Calculated properties

Si at the Σ11 (113)[1-10] STGB in fcc Cu, solute coverage of 1.18 nm⁻²
functional: DFT (PBEsol)
remark: the same calculation in r2SCAN missed its lab check
segregation energy at the most favorable segregation site, referenced to the lowest-energy bulk Cu site (negative means segregation is favorable): -0.09 eV